DFT results

compound	space group	theory	remark	result
Fm-3m Cu(111) on P-3m1 BaMg2As2(10-11)	-	r2SCAN+rVV10 with HSE06 band edges	this method failed a lab check: a barrier's change between two metals on one substrate	barrier height Φ_Bn 0.284 eV; barrier height Φ_Bp 1.29 eV
Se(10-10)/AlAs(110) heterostructure	-	r2SCAN+rVV10 with HSE06 band edges	-	valence band offset ΔE_v (positive if lower in AlAs) 0.0999 eV; conduction band offset ΔE_c (positive if lower in AlAs) -0.305 eV
orthorhombic ScFe2Si2	Pbcm, #57	r2SCAN meta-GGA	-	magnetic moment 0.00 μB/atom
LaOCl/MoSi2N4 bilayer	-	r2SCAN+rVV10	-	E_b 14.8 meV Å⁻²; interlayer distance 3.25 Å; potential step due to the interface dipole 0.0124 eV
B6P(0001) on MoSe2(0001)	-	r2SCAN+rVV10	-	work of separation 0.820 J/m^2; shortest nearest-neighbor distance across the interface 2.19 Å; interface dipole potential step ΔV 0.0550 eV
Heusler ScCu2Al (2 2 1)	-	r2SCAN meta-GGA	-	surface formation energy 1.67 J/m^2
cubic La2O3(110) on BaSnO3(110)	-	r2SCAN+rVV10	-	work of separation 1.08 J/m^2; shortest nearest-neighbor distance across the interface 2.40 Å; interface dipole potential step ΔV -1.04 eV
R-3m CaCN2(11-20) on P63/mmc MoTe2(0001)	-	r2SCAN+rVV10 with HSE06 band edges	-	valence band offset ΔE_v (positive if lower in MoTe2) -0.225 eV; conduction band offset ΔE_c (positive if lower in MoTe2) 3.42 eV
Cs2TeBr6(100)/SrTiO3(100) heterostructure	-	r2SCAN+rVV10 with HSE06 band edges	-	valence band offset ΔE_v (positive if lower in SrTiO3) 2.08 eV; conduction band offset ΔE_c (positive if lower in SrTiO3) 1.18 eV
ZnAl2S4(110)/InGaP2(100) [zincblende (110)] heterostructure	-	r2SCAN+rVV10 with HSE06 band edges	-	valence band offset ΔE_v (positive if lower in InGaP2) -1.46 eV; conduction band offset ΔE_c (positive if lower in InGaP2) 0.172 eV
Gd2BiO2(001) contact to cubic CdSe(100)	-	r2SCAN+rVV10 with HSE06 band edges	this method failed a lab check: a barrier's change between two metals on one substrate; 4f levels left out	barrier height Φ_Bn -0.426 eV; barrier height Φ_Bp 1.82 eV
SnNb2O6(100) on ZnF2(101)	-	r2SCAN+rVV10	-	work of separation 0.552 J/m^2; shortest nearest-neighbor distance across the interface 2.40 Å; interface dipole potential step ΔV -0.907 eV